DFT-r2SCAN gives HfTi2Te3 (space group P-62c) a ΔE_mix vs. P-6m2 TiTe and P-6m2 HfTe of 12.12 meV per atom.